{"compound": "tetragonal AgMn2SbTe4", "space_group": "I-42m, No. 121", "method": "r2SCAN", "remark": "not the ground state", "electron effective mass m* [m_0]": 1.06}
{"compound": "monoclinic C4H12CuN2O4", "space_group": "P2_1/c, No. 14", "system": "at 2 GPa", "method": "PBEsol+D3(BJ)", "electron effective mass m* [m_0]": 3.98}
{"compound": "delafossite InAgO2", "method": "SCAN", "electron effective mass m* [m_0]": 0.31}
{"compound": "tetragonal BaLuTe2H", "space_group": "P4/mmm, No. 123", "method": "TASK", "electron effective mass m* [m_0]": 0.28}
{"compound": "rhombohedral CaNiBr6", "space_group": "R-3, No. 148", "method": "SCAN+rVV10", "remark": "doubtful", "electron effective mass m* [m_0]": 2.21}
{"compound": "orthorhombic Sn2CdO3", "space_group": "Pmn2_1, No. 31", "method": "SCAN", "electron effective mass m* [m_0]": 0.35}
{"compound": "CsK2InBr4", "space_group": "I4/mmm", "system": "at 2 GPa", "method": "PBEsol", "electron effective mass m* [m_0]": 0.41}
{"compound": "monoclinic ordered HfMo0.5W0.5O5", "space_group": "Pm, No. 6", "system": "-0.5% biaxial strain in the (001) plane", "method": "PBEsol", "electron effective mass m* [m_0]": 0.89}
{"compound": "triclinic HfPtS4", "space_group": "P1, No. 1", "system": "at 1.5 GPa", "method": "LDA", "electron effective mass m* [m_0]": 0.68}
{"compound": "K2NiF4-type Ba2ZrO4", "method": "PBEsol", "remark": "doubtful", "electron effective mass m* [m_0]": 0.52}
{"compound": "tetragonal ordered Hg0.2Zn0.8S", "space_group": "I-4, No. 82", "method": "r2SCAN", "electron effective mass m* [m_0]": 0.18}
{"compound": "triclinic C46H44N6Se2", "space_group": "P-1, No. 2", "method": "rVV10", "remark": "doubtful", "electron effective mass m* [m_0]": 2.83}
{"compound": "triclinic C2H7N3S2", "space_group": "P-1, No. 2", "method": "rVV10", "electron effective mass m* [m_0]": 1.65}
{"compound": "rhombohedral ordered Al0.2Ga0.8P0.2As0.8", "space_group": "R3m, No. 160", "method": "r2SCAN", "electron effective mass m* [m_0]": 0.09}
{"compound": "rhombohedral CsSrCaO6Br", "space_group": "R3, No. 146", "system": "on the lattice of CsSrCaO6I", "method": "LDA", "electron effective mass m* [m_0]": 0.67}
{"compound": "tetragonal CdPb4Se5", "space_group": "I4/mmm, No. 139", "system": "+2% biaxial strain in the (110) plane", "method": "r2SCAN", "electron effective mass m* [m_0]": 0.24}
{"compound": "orthorhombic ordered AlP0.5As0.5", "space_group": "Pmn2_1, No. 31", "system": "+2.4% uniaxial strain along [010], other dimensions held", "method": "HSE06", "electron effective mass m* [m_0]": 0.31}
{"compound": "C4H16Cl6N2Pt", "space_group": "Immm", "system": "at 8 GPa", "method": "r²SCAN+D3(BJ)", "remark": "doubtful: the cell isn't fully relaxed", "electron effective mass m* [m_0]": 0.86}
{"compound": "monoclinic SrBi2O4", "space_group": "C2/m, No. 12", "system": "-3% biaxial strain in the (100) plane", "method": "r²SCAN+D3(BJ)", "electron effective mass m* [m_0]": 0.56}
{"compound": "MgSe", "space_group": "R3m", "method": "mBJ", "electron effective mass m* [m_0]": 0.27}
{"compound": "monoclinic Ag2ZnGeSSe3", "space_group": "Cm, No. 8", "method": "LMBJ", "electron effective mass m* [m_0]": 0.20}
{"compound": "orthorhombic ordered K2CuAs0.5Sb0.5", "space_group": "Amm2, No. 38", "system": "-2% uniaxial strain along [100]", "method": "LDA", "electron effective mass m* [m_0]": 0.24}
{"compound": "monoclinic CH7N7O4", "space_group": "Pc, No. 7", "method": "LDA", "remark": "doubtful", "electron effective mass m* [m_0]": 5.99}
{"compound": "tetragonal YInOSe2", "space_group": "P4/nmm, No. 129", "method": "TM", "remark": "doubtful", "electron effective mass m* [m_0]": 0.22}
{"compound": "3R-MoS2", "space_group": "R3m", "system": "+3% shear strain between [1-100] and [0001]", "method": "v2-sregTM", "remark": "doubtful", "electron effective mass m* [m_0]": 0.65, "measured": "MoS2 (P63/mmc): electron mass 0.85 m_e (approximate, electron-doped surface layer, density of order 1e13 cm-2, ARPES)"}
{"compound": "monoclinic CsO2I", "space_group": "C2/c, No. 15", "method": "AM05", "remark": "doubtful", "electron effective mass m* [m_0]": 1.77}
{"compound": "monoclinic SrMoWS6", "space_group": "C2/m, No. 12", "method": "PBEsol", "electron effective mass m* [m_0]": 0.43}
{"compound": "triclinic ordered AgZnAl0.5Ga0.5Se3", "space_group": "P1, No. 1", "system": "-1.5% uniaxial strain along [010]", "method": "HSE06", "electron effective mass m* [m_0]": 0.14}
{"compound": "ScCa2TaO6", "space_group": "Fm-3m", "method": "TPSS", "electron effective mass m* [m_0]": 0.55}
{"compound": "monoclinic GeF4", "space_group": "C2/c, No. 15", "system": "+1% biaxial strain in the (010) plane", "method": "rVV10", "electron effective mass m* [m_0]": 0.72}
{"compound": "tetragonal AgAlSiTe4", "space_group": "I-4, No. 82", "system": "+2.4% uniaxial strain along [001]", "method": "LDA", "electron effective mass m* [m_0]": 0.50}
{"compound": "cubic Ca2ScBiO6", "space_group": "Fm-3m, No. 225", "method": "AK13", "electron effective mass m* [m_0]": 0.51}